First-principles data

rhodium, Ru_Rh defect, 1 in 27 | PBEsol | DOS near EF (about ±0.4 eV): 1.314 states/eV per atom